Simulation summary

* ilmenite nickel titanate, titanium-site vanadium, substituted fraction x = 1/8: r²SCAN (remark: not the ground state; doubtful) largest on-site spin moment 1.656 μB
* PtCoO2 [R-3m], Mn substituting for Co, 1 in 7: r²SCAN (remark: doubtful: differences from other cells or methods may come from unequal k-meshes, smearings or other settings) largest on-site spin moment 3.308 μB
* Na2ZrGe2O7 [P-1], F substituting for O (site 4 of 7), 1 in 14: r²SCAN+rVV10 (remark: doubtful: differences from other cells or methods may come from unequal k-meshes, smearings or other settings) largest on-site spin moment 0.141 μB
* LuSeO3F [P2_1/m], H_O (3-fold site), substituted fraction x = 1/12: r²SCAN (remark: doubtful: differences from other cells or methods may come from unequal k-meshes, smearings or other settings) largest on-site spin moment 0.178 μB
* MgZn3W4O16 [P2], Va_O^{0} (site 1 of 8), cell size N_atoms = 24: r²SCAN (remark: doubtful) largest on-site spin moment 0.603 μB
* CsMnBiCl6 [P312], (11-20) face, 13.7 Å slab: AM05 largest on-site spin moment 4.502 μB
* CrGa2AlO6 [R3]: PBEsol+U largest on-site spin moment 2.898 μB
* Ca2Cr3O8 [C2/m], (110) face, 15.3 Å slab: HSE06 (remark: doubtful: the cells may be in different spin or electronic states, so their differences needn't come from the stated change) largest on-site spin moment 2.368 μB
* lenaite (silver iron sulfide): PBEsol largest on-site spin moment 2.805 μB
* Cu2CoBr4 [I-42m], (101) face, 14.8 Å slab: HISS largest on-site spin moment 2.699 μB
* MoInO4 [Cmmm], (010) face, 6.8 Å slab: PBEsol+U+SOC largest on-site spin moment 0.898 μB, maximum absolute site-resolved orbital moment m_orb 0.063 μB
* Rb2VCl3F [Immm], (100) surface, 6.3 Å film: HISS (remark: not the ground state) largest on-site spin moment 2.389 μB